Simulation summary

At the RPBE//rev-vdW-DF2 level, the reaction CH3N(C)CH* → CH3NC* + CH* on Ru(0001) (remark: not checked against measurements) shows a reaction energy E_rxn, non-interacting separate adsorbates of -0.81 eV.
According to ωB97M-V without VV10//ωB97X-D3(BJ), gaseous W(PF3) (name: (trifluorophosphine)tungsten) (remark: a ground state's spin is unsure) has a dipole moment μ of 4.31 D.
At the r2SCAN on r2SCAN+rVV10 geometries level, a surface Rh atom (bonded to 9 Rh, and to C and Si of the adsorbate; 0.2 Å above the adsorbate-free surface's top heavy atom; one of 2 alike) beside reacted SiMe3(NHSiMe3) (split into C4H13NSi2 (on Rh) and 2 × CH3 (on Rh)) on bare (111)-oriented rhodium surface (adsorption density 1.01 nm⁻²) (remark: other products may be lower) shows an atoms-in-molecules (AIM) charge on Rh in the ground state of -0.32 e and a Bader atomic charge q(Rh) in the core-hole final state, hole charge counted of -0.36 e.
According to PBEsol ΔSCF on r2SCAN+rVV10 geometries, a surface Si atom (bonded to 3 Si, and to C of the adsorbate; 0.4 Å below the adsorbate-free surface's top heavy atom) beside intact adsorbed COS on adsorbate-free Si(100) with buckled Si-Si dimers in a p(2×2) arrangement (adsorption density 0.85 nm⁻²) (remark: its lab check passed, but had no case like this; partly dissociated, with a bond stretched by over 18%) has a Si 2p3/2 BE (vs. E_vac of the adsorbate-free surface, one-point calibration to experiment) of 104.56 eV and a Si 2p3/2 chemical shift referenced to the substrate's own Si 2p3/2 line of 0.22 eV.
According to DFT (PBEsol), (Al, Ce)-codoped Pbcn HfO2 with 6.25% Al and 3.12% Ce on the cation sublattice and 1.56% compensating vacancies on the O sublattice (cell and ions relaxed to zero stress, single Hf29Al2CeO63 SQS cell) (remark: not checked against measurements) has a pseudocubic lattice parameter, shortest axis of 4.948 Å, a median of the three pseudocubic lattice parameters of 5.154 Å and a longest pseudocubic axis of 5.603 Å.
According to B2GP-PLYP-D3(BJ)//ωB97X-D3(BJ), gaseous MgBr2 (name: magnesium dibromide) (remark: not checked against measurements) has an adiabatic ionization potential of 10.39 eV, an E(neutral) − E(anion) with both at the neutral equilibrium geometry of 0.53 eV, an adiabatic EA of 1.15 eV and an anion vertical electron detachment energy (VEDE) of 1.90 eV.
According to HSE06-D3(BJ)//r2SCAN+rVV10, the reaction In(NMe2)2* + F* → In vacancy + InF(NMe2)2(g) at a top In atom (originally bonded to 6 F) on (01-12) InF3 surface (lateral cell area of 1.17 nm²) (remark: not checked against measurements) has a desorption energy of the volatile etch product of 4.71 eV.
According to ωB97M-V//ωB97X-D3(BJ), gaseous HfHCl⁻ (anion of: chlorohydridohafnium) has a spin multiplicity of the ground state of 2.
According to r2SCAN meta-GGA, an H atom (of a hydroxyl; nearest O at 0.969 and 2.25 Å; its O has In at 2.18 Å (which has 3 O), In at 2.38 Å (6 O), In at 2.42 Å (5 O)) at interstitial H (charge -1; as a hydroxyl; nearest metals Ga at 2.6 Å, In at 2.7 Å, In at 2.7 Å, In at 2.9 Å and Zn at 3.0 Å) in amorphous InGaZnO4 with a low mass density of 5.24 g cm⁻³ (remark: such values missed their lab check, which had only other elements; a learned potential made the glass; metals trap two of the electrons, and in HSE06 such forms are almost never as stable as charge +1; includes a lasting rearrangement of the glass) has a ²H C_Q of 0.289 MHz and an EFG tensor asymmetry of 0.04.
At the ωB97X-D3(BJ) level, gaseous Ta(O)Me3⁺ (doublet, cation of: trimethyloxotantalum) shows a distance between Ta and O of 1.684 Å, a smallest tantalum–carbon internuclear separation (central atom to ligand) of 2.102 Å, a longest Ta–C distance from the central atom to a ligand of 2.443 Å, a smallest angle between two Ta–C bonds at the same Ta atom of 105 °, a widest C–Ta–C angle of 118 ° and a minimum C-Ta-O angle of 103 °.
According to optB88-vdW//r2SCAN+rVV10, bis(dimethylamino)dimethylsilane adsorbed on bare Cu(111) (0.88 nm² cell) (remark: not checked against measurements) has a non-dissociative adsorption energy (negative if bound) of -0.94 eV.
According to HSE06 (relaxed in HSE06), a peroxide-type STH defect (q = +2) in a-InGaZnO (In/Ga/Zn = 1/4/1) (in a few-Å radius around an O site at the VB edge (original nearest neighbors Ga 1.82 Å, Ga 1.91 Å, In 2.10 Å), EF at the CB edge, perfect film as reference) (remark: a learned potential made the glass; not checked against measurements, and a related check on crystals missed; one site in one model; includes a lasting rearrangement of the glass) has a defect formation energy E^f[X^q] for q = +2 of 3.93 eV.